First-principles data

an O vacancy with Mg in place of Hf beside it near the interface of amorphous HfO2 on amorphous In2O3 (0.6 Å into the amorphous In2O3 from interface 1) was studied in HSE06 hybrid DFT (remark: one site in one model; a metastable level; the glass itself may hold the carrier; involves a charge at which the stack's own anions bond to each other; this method missed its lab check), where its trap energy ET − EV for the +2/+1 transition, with respect to the a-In2O3 valence band equals 1.75 eV.